First-principles data

Mg2TeSe (R3m), temperature: 500
functional: r²SCAN+rVV10
c-axis κ_lat at 500 K from first-principles Boltzmann transport (r²SCAN): 5.58 W/(m·K)